Calculations on C13H15NO4 (space group P-1) with r2SCAN+rVV10 yield an average Bader volume per C atom of 9.0 Å³, an average Bader volume per H atom of 6.4 Å³, an average Bader volume per O atom of 13.8 Å³ and an average Bader volume per N atom of 16.0 Å³.
With r2SCAN shifted to the HSE06 gap, we obtain for Na2UO6Te (space group R3) a no(589 nm) of 2.41 and a refractive index for 589 nm light polarised parallel to the c-axis of 2.36.
Calculations on antimony-121 Mössbauer spectra of Sr4SbBr5 (space group Immm) with r2SCAN+rVV10 yield a Sb Mössbauer shift δ (w.r.t. InSb) of 1.67 mm/s, an e²qQ for Sb of -3.11 mm/s, an EFG Vzz (Sb) of 7.09 ×10²¹ V/m² and an electric field gradient asymmetry η at the antimony nucleus of 0.43.
With r2SCAN+rVV10, we obtain for BiCe2Rb3Se6 (space group C2/m) a formation energy from the elements of -1.6 eV per atom.
Calculations on Na2FrPS4 (space group I-42m) with r2SCAN+rVV10 yield a me* in the ab plane of 0.99 m0 and an electron mass parallel to the c-axis of 0.56 m0.
Calculations on Au5CaBaSi2 (space group P4/mmm) with r2SCAN yield an interband contribution to ε2 at 0.5 eV of 18, an interband contribution to ε2 at 0.75 eV of 18, an interband contribution to ε2 at 1 eV of 18, an interband contribution to ε2 at 1.25 eV of 19, an interband contribution to ε2 at 1.5 eV of 24 and an interband contribution to ε2 at 2 eV of 12.
With HSE06, we obtain for KAl3Si3O12H2 (space group Cc) a calculated VBM–CBM gap of 6.7 eV.
With r2SCAN, we obtain for Ag6Ca2Ba (space group P6/mmm) an EFG Vzz (Ba) of 7.57 ×10²¹ V/m², an electric field gradient asymmetry η at the barium nucleus of 0.00, a magnitude of the Ba quadrupole coupling constant of 43.2 MHz, a position of the highest-frequency peak in the barium NQR spectrum of 21.6 MHz, an EFG Vzz (Ca) of -0.40 ×10²¹ V/m² and an electric field gradient asymmetry η at the calcium nucleus of 0.00.